First-principles data

When the gas-phase ligand exchange Al(CH3CH(CH3)O)(CH3)2 + SiH3N(CH3)2 → Al(N(CH3)2)(CH3)2 + SiH3OCH(CH3)2 is calculated with collision-limit rate theory on ωB97M-V//ωB97X-D3(BJ) (remark: not checked against measurements; no saddle was found, and the real rate may be far lower), the log10 of the upper-bound bimolecular rate constant in cm³/(molecule·s) at 100 °C (high-pressure limit) is -11.1, the log10 of the upper-bound bimolecular rate constant in cm³/(molecule·s) at 200 °C (high-pressure limit) is -10.9, the log10 of the upper-bound bimolecular rate constant in cm³/(molecule·s) at 300 °C (high-pressure limit) is -10.7 and the log10 of the upper-bound bimolecular rate constant in cm³/(molecule·s) at 400 °C (high-pressure limit) is -10.6.

When the gas-phase ligand exchange ZrCl4 + BH3 → ZrHCl3 + BH2Cl is calculated with collision-limit rate theory on PBE0-D3(BJ)//ωB97X-D3(BJ) (remark: not checked against measurements; no saddle was found, and the real rate may be far lower), the log10 of the upper-bound bimolecular rate constant in cm³/(molecule·s) at 100 °C (high-pressure limit) is -21.7, the log10 of the upper-bound bimolecular rate constant in cm³/(molecule·s) at 200 °C (high-pressure limit) is -18.7, the log10 of the upper-bound bimolecular rate constant in cm³/(molecule·s) at 300 °C (high-pressure limit) is -16.8 and the log10 of the upper-bound bimolecular rate constant in cm³/(molecule·s) at 400 °C (high-pressure limit) is -15.4.

When the gas-phase reaction WCl5 + Si(O)(OSiH3)2 → W(OSiCl(OSiH3)2)Cl4 (second reactant: a molecular model of a silanone, which is an Si=O; surface modeled: silica) is calculated with collision theory for hard spheres 5 Å across (remark: not checked against measurements; no saddle was found, and the real rate may be far lower), the log10 of the upper-bound bimolecular rate constant in cm³/(molecule·s) at 100 °C (high-pressure limit) is -9.7, the log10 of the upper-bound bimolecular rate constant in cm³/(molecule·s) at 200 °C (high-pressure limit) is -9.6, the log10 of the upper-bound bimolecular rate constant in cm³/(molecule·s) at 300 °C (high-pressure limit) is -9.6 and the log10 of the upper-bound bimolecular rate constant in cm³/(molecule·s) at 400 °C (high-pressure limit) is -9.5.

When the gas-phase protolysis Cu(iPr-amd) + HI → CuI + HiPr-amd (HiPr-amd: N,N'-diisopropylacetamidine, iPr-amd: N,N'-diisopropylacetamidinate) is calculated with collision theory for hard spheres 5 Å across (remark: not checked against measurements; no saddle was found, and the real rate may be far lower; the pair may be trapped as a complex), the log10 of the upper-bound bimolecular rate constant in cm³/(molecule·s) at 100 °C (high-pressure limit) is -9.6, the log10 of the upper-bound bimolecular rate constant in cm³/(molecule·s) at 200 °C (high-pressure limit) is -9.6, the log10 of the upper-bound bimolecular rate constant in cm³/(molecule·s) at 300 °C (high-pressure limit) is -9.5 and the log10 of the upper-bound bimolecular rate constant in cm³/(molecule·s) at 400 °C (high-pressure limit) is -9.5.

When the gas-phase formation of Hf(CH<sub>3</sub>O)F<sub>3</sub> and HF from HfF<sub>4</sub> and CH<sub>3</sub>OH by protonolysis is calculated with collision-limit rate theory on PW6B95-D3(BJ)//ωB97X-D3(BJ) (remark: the same calculation in ωB97M-V missed its lab check on rates; no saddle was found, and the real rate may be far lower), the log10 of the upper-bound bimolecular rate constant in cm³/(molecule·s) at 100 °C (high-pressure limit) is -13.4, the log10 of the upper-bound bimolecular rate constant in cm³/(molecule·s) at 200 °C (high-pressure limit) is -12.6, the log10 of the upper-bound bimolecular rate constant in cm³/(molecule·s) at 300 °C (high-pressure limit) is -12.1 and the log10 of the upper-bound bimolecular rate constant in cm³/(molecule·s) at 400 °C (high-pressure limit) is -11.7.

We ran collision-limit rate theory on ωB97M-V//ωB97X-D3(BJ) on the gas-phase formation of Cu(HCOO) and HI from CuI and HCOOH by protonolysis (remark: this method missed its lab check on rates; no saddle was found, and the real rate may be far lower) and found that its log10 of the upper-bound bimolecular rate constant in cm³/(molecule·s) at 100 °C (high-pressure limit) is -21.6, its log10 of the upper-bound bimolecular rate constant in cm³/(molecule·s) at 200 °C (high-pressure limit) is -19.1, its log10 of the upper-bound bimolecular rate constant in cm³/(molecule·s) at 300 °C (high-pressure limit) is -17.5 and its log10 of the upper-bound bimolecular rate constant in cm³/(molecule·s) at 400 °C (high-pressure limit) is -16.3.

We ran collision-limit rate theory on CCSD(T)//ωB97X-D3(BJ) on the gas-phase formation of Ni(CH<sub>3</sub>O)Cl and HCl from NiCl<sub>2</sub> and CH<sub>3</sub>OH by protonolysis (remark: the same calculation in ωB97M-V missed its lab check on rates; no saddle was found, and the real rate may be far lower; a large T1 diagnostic) and found that its log10 of the upper-bound bimolecular rate constant in cm³/(molecule·s) at 100 °C (high-pressure limit) is -16.1, its log10 of the upper-bound bimolecular rate constant in cm³/(molecule·s) at 200 °C (high-pressure limit) is -14.5, its log10 of the upper-bound bimolecular rate constant in cm³/(molecule·s) at 300 °C (high-pressure limit) is -13.5 and its log10 of the upper-bound bimolecular rate constant in cm³/(molecule·s) at 400 °C (high-pressure limit) is -12.8.

We ran collision theory for hard spheres 5 Å across on the gas-phase reaction Al(CH3CH(CH3)O)(CH3)2 + SiH3OH → Al(OSiH3)(CH3)2 + CH3CH(CH3)OH (second reactant: a molecular model of a lone silanol, in its smallest model; surface modeled: silica) (remark: not checked against measurements; no saddle was found, and the real rate may be far lower) and found that its log10 of the upper-bound bimolecular rate constant in cm³/(molecule·s) at 100 °C (high-pressure limit) is -9.4, its log10 of the upper-bound bimolecular rate constant in cm³/(molecule·s) at 200 °C (high-pressure limit) is -9.4, its log10 of the upper-bound bimolecular rate constant in cm³/(molecule·s) at 300 °C (high-pressure limit) is -9.3 and its log10 of the upper-bound bimolecular rate constant in cm³/(molecule·s) at 400 °C (high-pressure limit) is -9.3.